DFT results

Crystal & Symmetry & System & Method & Remark & Result \\
\hline
Ti$_2$Mo$_2$N$_3$ & I4/mmm, tetragonal & - & DFT-PBEsol & - & density of states within about 0.2 eV of the Fermi level 0.383 states/eV per atom \\
Ir$_3$NiCu$_2$ & P4mm, tetragonal & lattice fixed to that of Co$_3$NiCu$_2$ & PBEsol+SOC & - & density of states within about 0.2 eV of the Fermi level 0.725 states/eV per atom \\
Ta$_2$W$_3$C$_2$N$_3$ & Amm2, orthorhombic & biaxially strained by -4.5% in the (010) plane & BLYP & doubtful: the k-mesh, or the interpolation on it, may be too coarse & density of states within about 0.2 eV of the Fermi level 0.186 states/eV per atom \\
CaCd & Pnma, orthorhombic & - & r²SCAN+D4 & - & density of states within about 0.2 eV of the Fermi level 0.770 states/eV per atom \\
Fe5PtPd3Ni & P4mm & -0.5% biaxial strain in the (100) plane & DFT-PBEsol & - & density of states within about 0.2 eV of the Fermi level 0.701 states/eV per atom; spin polarisation near the Fermi level -55.00 %; largest spin moment on one atom 2.859 μB; energy relative to the unstrained cell 0.910 meV/atom; mean in-plane stress, positive in tension -2.179 GPa \\
MgLaPt2Al2 & P-3m1 & - & AM05 & - & density of states within about 0.2 eV of the Fermi level 0.583 states/eV per atom \\
PtAg3 & Pm-3m & - & WC & doubtful: the k-mesh, or the interpolation on it, may be too coarse & density of states within about 0.2 eV of the Fermi level 0.293 states/eV per atom; mean Fermi velocity 8.276 10⁵ m/s \\
Ru$_2$Al$_3$ & I4/mmm, tetragonal & uniaxial [100] strain of -1.5% & r²SCAN-L & doubtful: the average over energy may be far from the value at the Fermi level itself, and can even change the other way & density of states within about 0.2 eV of the Fermi level 0.260 states/eV per atom \\
Ag$_2$Cu$_7$ & P$\bar{3}$1m, trigonal & - & DFT-r2SCAN & - & density of states within about 0.2 eV of the Fermi level 0.274 states/eV per atom; shear modulus (Hill average) 44.95 GPa; Young's modulus (Hill average) 122.0 GPa; elastic constant C11 210.5 GPa; elastic constant C12 113.2 GPa; elastic constant C13 101.0 GPa \\
ZrTiGeSi$_3$ & C2, monoclinic & uniaxial [001] strain of +3.6% & revTPSS & - & density of states within about 0.2 eV of the Fermi level 0.374 states/eV per atom \\
Mg$_2$Sc$_6$N & Fm$\bar{3}$m, cubic & - & rMS-RPBEl & - & density of states within about 0.2 eV of the Fermi level 0.912 states/eV per atom \\
RuIrCo & P3m1, trigonal & - & BEEF-vdW & - & density of states within about 0.2 eV of the Fermi level 1.051 states/eV per atom; spin polarisation near the Fermi level -9.71 %; largest spin moment on one atom 1.756 μB; magnetocrystalline anisotropy (positive for an easy axis) 0.492 meV/atom; magnetocrystalline anisotropy per volume (positive for an easy axis) 5.891 MJ/m³; orbital moment of the most magnetic element 0.104 μB \\
Mg$_2$HfPb & P4/mmm, tetragonal & applied [100]–[001] shear of +4.5% & DFT (LDA) & - & density of states within about 0.2 eV of the Fermi level 0.442 states/eV per atom; mean Fermi velocity 5.933 10⁵ m/s; energy relative to the unstrained cell 6.937 meV/atom; shear stress 2.366 GPa \\
HfRh$_5$ & Cmmm, orthorhombic & pressure: 8 GPa & OFR2 & - & density of states within about 0.2 eV of the Fermi level 1.079 states/eV per atom \\
Rh$_3$In$_4$ & R$\bar{3}$m, rhombohedral & - & DFT-HSE06 & - & density of states within about 0.2 eV of the Fermi level 0.387 states/eV per atom \\
Au2Ag2Ga & P4/mbm & -2% uniaxial strain along [110] & DFT-r2SCAN & - & density of states within about 0.2 eV of the Fermi level 0.298 states/eV per atom; uniaxial stress, positive in tension -1.515 GPa \\